We ran r²SCAN on ZrPdSr$_{2}$O$_{6}$ (P2$_{1}$/c, no. 14) and found that its energy of formation is -2.63 eV/atom.
When SnSbAsSe (R3m, no. 160) is calculated with r2SCAN+rVV10, the energy of formation is -0.12 eV/atom.
When NiCaSi (C2/m, no. 12) is calculated with r²SCAN, the energy of formation is -0.54 eV/atom.
We ran r²SCAN on Ta$_{3}$As (I$\bar{4}$, no. 82) and found that its energy of formation is -0.38 eV/atom.
When Be$_{4}$PtLi (F$\bar{4}$3m, no. 216) is calculated with r²SCAN, the energy of formation is -0.45 eV/atom.
When Pa$_{2}$Ba$_{3}$As$_{2}$O$_{5}$ (I4/mmm, no. 139) is calculated with r²SCAN, the energy of formation is -2.85 eV/atom.
When NbUKO$_{6}$ (Pnma, no. 62) is calculated with r²SCAN, the energy of formation is -3.04 eV/atom.
When PbHClF2 (P21/m) is calculated with r²SCAN, the energy of formation is -1.88 eV/atom.